Compound & Space group & System & experimental value & Method & Result \\
\hline
cesium metatitanate (Cs2TiO3) & Cmcm, orthorhombic & - & - & r2SCAN+rVV10 & mass density 4.38 g/cm³; energy above the lowest-energy combination of other phases 23 meV per atom; cohesive energy Ec 5.16 eV/atom \\
Mg2Ni5CuB & P4/mmm & - & - & DFT-r2SCAN & mass density 6.78 g/cm³; energy above the lowest-energy combination of other phases 15 meV per atom; cohesive energy Ec 4.30 eV/atom; density of states at the Fermi level 0.14 per eV per atom \\
NiPdO4 & P2/m, monoclinic & - & - & r2SCAN+rVV10 & mass density 6.74 g/cm³; energy above the lowest-energy combination of other phases 63 meV per atom; cohesive energy Ec 4.12 eV/atom \\
Hf2SiO6 & I4_1/a, tetragonal & - & - & DFT-r2SCAN & mass density 8.64 g/cm³; cohesive energy Ec 7.30 eV/atom \\
SbPO4 & C2/c & - & SbPO4 (P21/m): density 4.45 g/cm³ (X-ray density) & DFT-r2SCAN & mass density 4.98 g/cm³; energy above the lowest-energy combination of other phases 124 meV per atom; cohesive energy Ec 4.78 eV/atom \\
Th5O6Se4 & I4/mmm, tetragonal & - & - & DFT-r2SCAN & mass density 9.51 g/cm³; energy above the lowest-energy combination of other phases 3 meV per atom; cohesive energy Ec 7.19 eV/atom \\
RbNa3Th2P4 & P-3m1, trigonal & - & - & r2SCAN+rVV10 & mass density 4.38 g/cm³; energy above the lowest-energy combination of other phases 59 meV per atom; cohesive energy Ec 4.06 eV/atom \\
CuZn2AlTe4 & Pnma, orthorhombic & - & - & r2SCAN+rVV10 & mass density 5.44 g/cm³; energy above the lowest-energy combination of other phases 41 meV per atom; cohesive energy Ec 3.08 eV/atom \\
NiInAsO6 & P4_2nm, tetragonal & - & - & r2SCAN+rVV10 & mass density 6.31 g/cm³; energy above the lowest-energy combination of other phases 204 meV per atom; cohesive energy Ec 4.33 eV/atom \\
ScHf10N12 & C2/m, monoclinic & - & - & DFT-r2SCAN & mass density 12.09 g/cm³; energy above the lowest-energy combination of other phases -2 meV per atom; cohesive energy Ec 7.39 eV/atom; density of states at the Fermi level 0.23 per eV per atom \\
La2NiRu & Pm-3m & - & - & DFT-r2SCAN & mass density 8.18 g/cm³; cohesive energy Ec 4.86 eV/atom; density of states at the Fermi level 0.33 per eV per atom \\
scheelite-type PbWO4 & I41/a & - & density 8.411 g/cm³ (stolzite, tetragonal, X-ray) & DFT-r2SCAN & mass density 8.36 g/cm³; energy above the lowest-energy combination of other phases -66 meV per atom; cohesive energy Ec 5.78 eV/atom \\
IrZnB & P4/nmm, tetragonal & - & - & DFT-r2SCAN & mass density 12.92 g/cm³; energy above the lowest-energy combination of other phases 20 meV per atom; cohesive energy Ec 5.22 eV/atom; density of states at the Fermi level 0.04 per eV per atom \\
NdNi2As2 & P4/nmm & - & - & DFT-r2SCAN & mass density 8.28 g/cm³; density of states at the Fermi level 0.35 per eV per atom \\
Cs2AgRhF6 & Fm-3m, cubic & - & - & DFT-r2SCAN & mass density 5.67 g/cm³; energy above the lowest-energy combination of other phases -36 meV per atom; cohesive energy Ec 3.77 eV/atom \\
MgNbN2 & C2/m, monoclinic & - & - & DFT-r2SCAN & mass density 5.78 g/cm³; cohesive energy Ec 5.65 eV/atom; density of states at the Fermi level 0.27 per eV per atom \\
Hf2CuSi6 & Cmmm, orthorhombic & - & - & DFT-r2SCAN & mass density 6.96 g/cm³; energy above the lowest-energy combination of other phases 156 meV per atom; cohesive energy Ec 5.21 eV/atom; density of states at the Fermi level 0.46 per eV per atom \\
La2Be2SnO7 & P-42_1m, tetragonal & - & - & DFT-r2SCAN & mass density 5.65 g/cm³; energy above the lowest-energy combination of other phases 68 meV per atom; cohesive energy Ec 6.20 eV/atom \\
lithium bismuthate (LiBiO3) & R3c, rhombohedral & - & - & DFT-r2SCAN & mass density 7.58 g/cm³; energy above the lowest-energy combination of other phases 9 meV per atom; cohesive energy Ec 3.81 eV/atom \\
NpAsSe & P21/m & - & - & DFT-r2SCAN & mass density 9.15 g/cm³; energy above the lowest-energy combination of other phases -92 meV per atom; cohesive energy Ec 4.76 eV/atom; density of states at the Fermi level 0.06 per eV per atom \\
Heusler Pd2HfAl & Fm-3m & - & - & DFT-r2SCAN & mass density 10.67 g/cm³; energy above the lowest-energy combination of other phases -2 meV per atom; cohesive energy Ec 5.37 eV/atom; density of states at the Fermi level 0.55 per eV per atom \\
Ca3Si4 & P2_1/m, monoclinic & - & - & DFT-r2SCAN & mass density 2.44 g/cm³; energy above the lowest-energy combination of other phases 18 meV per atom; cohesive energy Ec 4.08 eV/atom; density of states at the Fermi level 0.29 per eV per atom \\
δ-lanthanum metaborate & - & - & LaB3O6 (monoclinic, C2/c): density 4.18 g/cm³ (single crystal) & DFT-r2SCAN & mass density 4.88 g/cm³; energy above the lowest-energy combination of other phases 2 meV per atom; cohesive energy Ec 6.94 eV/atom \\
CsThRe4P4 & P4/mmm, tetragonal & - & - & DFT-PBE & mass density 9.78 g/cm³; energy above the lowest-energy combination of other phases 105 meV per atom; cohesive energy Ec 5.70 eV/atom; density of states at the Fermi level 0.35 per eV per atom \\
YThBi4 & P4mm, tetragonal & - & - & r2SCAN+rVV10 & mass density 10.33 g/cm³; energy above the lowest-energy combination of other phases 80 meV per atom; cohesive energy Ec 4.13 eV/atom; density of states at the Fermi level 0.56 per eV per atom \\
PaBO4 & I4_1/amd, tetragonal & - & - & DFT-r2SCAN & mass density 7.73 g/cm³; energy above the lowest-energy combination of other phases 12 meV per atom; cohesive energy Ec 7.28 eV/atom \\
CrTeBr & Pmmn & - & - & r2SCAN+rVV10 & mass density 5.44 g/cm³; energy above the lowest-energy combination of other phases 27 meV per atom; cohesive energy Ec 3.29 eV/atom; density of states at the Fermi level 0.17 per eV per atom \\
delafossite LaCuO2 & R-3m, rhombohedral & - & - & DFT-r2SCAN & mass density 5.39 g/cm³; energy above the lowest-energy combination of other phases 19 meV per atom; cohesive energy Ec 5.87 eV/atom \\
LuSiCN & R-3m & - & - & DFT-r2SCAN & mass density 7.79 g/cm³; cohesive energy Ec 6.19 eV/atom; density of states at the Fermi level 0.14 per eV per atom \\
Ba3AlSnF5 & R3m, rhombohedral & - & - & DFT-r2SCAN & mass density 4.95 g/cm³; cohesive energy Ec 4.87 eV/atom \\
Zn2Ga2S5 & C2, monoclinic & - & - & r2SCAN+rVV10 & mass density 3.89 g/cm³; energy above the lowest-energy combination of other phases 20 meV per atom; cohesive energy Ec 3.65 eV/atom \\
LuBiO4 & R-3m, rhombohedral & ISPIN = 1 & - & r2SCAN+rVV10 & mass density 10.26 g/cm³; cohesive energy Ec 5.27 eV/atom \\